Calculated properties

Calculations on an SnS-type monolayer of SnSe (at +4% biaxial strain, in a form with no polar shift, on the polar form's lattice) with LDA (remark: not checked against measurements) yield an energy relative to the polar form of 27.58 meV per 4-atom cell.
Calculations on an SnS-type monolayer of GeSe (at +1% biaxial strain, in a form with the cell's two metals shifted opposite ways, on the polar form's lattice) with r2SCAN+rVV10 (remark: not checked against measurements) yield an energy relative to the polar form of 220.29 meV per 4-atom cell.
Calculations on an SnS-type monolayer of GeS (at -2% strain along the armchair axis with the other axis held, in a form with the polar displacement turned along the zigzag axis, on the polar form's lattice) with PBEsol (remark: not checked against measurements) yield an energy relative to the polar form of 54.09 meV per 4-atom cell.